When the (10-10) surface of Pd3Te8 in R-3 is calculated with r2SCAN+rVV10, the specific surface energy is 0.49 J m⁻². We ran r²SCAN on the (010) surface of double perovskite Sr2CaWO6 in P21/c (remark: perhaps lowered by a distortion) and found that its specific surface energy is 1.12 J m⁻². When the (310) surface of Nb3Ir in Pm-3n is calculated with r2SCAN+rVV10, the specific surface energy is 3.16 J m⁻². We ran r²SCAN on the (001) surface of monoclinic Hf2Nb2C3 in C2/m and found that its specific surface energy is 2.40 J m⁻². We ran r²SCAN on the (20-21) surface of hexagonal Zr2SiN in P63/mmc and found that its specific surface energy is 1.63 J m⁻². When the (01-12) surface of trigonal In2Te in P-3m1 is calculated with r²SCAN, the specific surface energy is 0.28 J m⁻². When the (210) surface of cubic Ca24ZrTi3O32 in Pm-3m is calculated with r²SCAN, the specific surface energy is 1.21 J m⁻². When the (110) surface of tetragonal Ni5Ir4 in I4/mmm is calculated with r²SCAN, the specific surface energy is 2.65 J m⁻². When the (001) surface of tetragonal CuHg2InSe4 in I-42m is calculated with r2SCAN+rVV10, the specific surface energy is 0.33 J m⁻². We ran r²SCAN on the (010) surface of orthorhombic CdGaBO4 in Pnma and found that its specific surface energy is 0.86 J m⁻². When the (110) surface of orthorhombic In5As3S3 in Pmm2 is calculated with r2SCAN+rVV10, the specific surface energy is 0.69 J m⁻². When the (112) surface of tetragonal titanium beryllide in I4/mmm is calculated with r²SCAN, the specific surface energy is 2.53 J m⁻². When the (110) surface of Ga3(BN4O12)(NO2)4(NO3)12 in I-4 is calculated with r2SCAN+rVV10, the specific surface energy is 0.18 J m⁻². When the (101) surface of LaRhAs in I41md is calculated with r²SCAN, the specific surface energy is 1.23 J m⁻². When the (311) surface of Ta3Ru5B2 in P4/mbm is calculated with r²SCAN, the specific surface energy is 3.13 J m⁻². When the (001) surface of tetragonal AgIn2SbTe2 in I-4m2 is calculated with r2SCAN+rVV10, the specific surface energy is 0.30 J m⁻². When the (102) surface of tetragonal PrPdHg5 in P4/mmm is calculated with r²SCAN (remark: perhaps lowered by a distortion), the specific surface energy is 0.66 J m⁻². We ran r2SCAN+rVV10 on the (001) surface of Ho2TeSe2 in Fddd and found that its specific surface energy is 0.66 J m⁻². We ran r²SCAN on the (001) surface of orthorhombic HfSn15O32 in Fmmm and found that its specific surface energy is 1.40 J m⁻². When the (001) surface of orthorhombic HfMnSi2 in Pbam is calculated with r²SCAN, the specific surface energy is 1.93 J m⁻². When the (01-18) surface of rhombohedral ZnInPS in R3m is calculated with r²SCAN, the specific surface energy is 0.58 J m⁻². We ran r²SCAN on the (20-21) surface of hexagonal Zr2GeTe in P63/mmc and found that its specific surface energy is 1.22 J m⁻². We ran r2SCAN+rVV10 on the (102) surface of tetragonal Ag2CdSnTe4 in I-42m and found that its specific surface energy is 0.41 J m⁻². When the (1-11) surface of triclinic CoNi7Si8 in P-1 (without spin polarization) is calculated with r²SCAN, the specific surface energy is 1.91 J m⁻². We ran r²SCAN on the (310) surface of tetragonal Ti3Ge in I-4 and found that its specific surface energy is 1.91 J m⁻². When the (100) surface of olivine-type Mg2SnSe4 is calculated with r²SCAN, the specific surface energy is 0.32 J m⁻². We ran r²SCAN on the (302) surface of Hf2ZrN4 in Pnma and found that its specific surface energy is 1.90 J m⁻². When the (001) surface of orthorhombic LaIn5 in Immm is calculated with r²SCAN, the specific surface energy is 0.56 J m⁻². We ran r²SCAN on the (021) surface of monoclinic Mg3Nb2O8 in C2/m and found that its specific surface energy is 1.10 J m⁻². When the (001) surface of tetragonal Ag2BeSiTe4 in I-42m is calculated with r²SCAN (remark: may be polar), the specific surface energy is 0.83 J m⁻². We ran r²SCAN on the (301) surface of olivine-type CaYGaO4 in Pnma and found that its specific surface energy is 1.16 J m⁻². We ran r2SCAN+rVV10 on the (120) surface of orthorhombic AgMg2GaS4 in Pmn21 and found that its specific surface energy is 0.65 J m⁻².